Calculations on an interstitial O defect in the near-interface region of a SiO2/4H-SiC(1-100) stack (depth 0.1 Å in amorphous SiO2 measured from interface 2, bonds to 1 C and 2 Si in the +2 charge state and to 2 Si in the -2 state) with HSE06 (remark: one site in one model; this method missed its lab check; includes rebonding) yield a vertical level above valence band of 4H-SiC (charge +1 to 0) of 3.04 eV, a relaxation energy after the vertical transition (charge +1 to 0) of 2.05 eV, a vertical level above valence band of 4H-SiC (charge 0 to +1) of -0.09 eV, a relaxation energy after the vertical transition (charge 0 to +1) of 1.08 eV and a mass-weighted displacement ΔQ between the charge states (+1/0) of 6.3 amu^½ Å.